Compound; Case; Functional; Remark; Result
otherwise clean GaP(110); reaction Cl* + H* → HCl(g) (recombinative desorption) at two bonded surface atoms (Ga-Cl and P-H), simulation cell of area 1.25 nm²; r²SCAN+rVV10; -; "ZPE correction to the activation barrier -0.11 eV; ΔZPE (reactants → separated products) -0.07 eV"
2H-stacked MoS2 (P63/mmc) in which fluorine substitutes for 1% of the sulfur atoms (impurity density 3.7×10²⁰ cm⁻³); bulk layered material, dopants in the neutral charge state, periodically repeated, pristine-host r2SCAN+rVV10 cell, Cs (m) point symmetry at the dopant site, without SOC; r²SCAN on r²SCAN+rVV10 geometries; "not checked against measurements; another form is close in energy, and other methods may prefer it; one dopant per cell can't show mixed charge states"; number of free charge carriers in the host bands per impurity atom 0.00